Crystal & Space group & Functional & Remark & Enthalpy of mixing ΔH_mix from the Cmce end members La2Rh2Ga and La2Rh2In [meV atom⁻¹] \\
\hline
monoclinic La4Rh4InGa & C2/m & SOGGA & doubtful: it includes the strain energy of another functional's geometry & -2.071 \\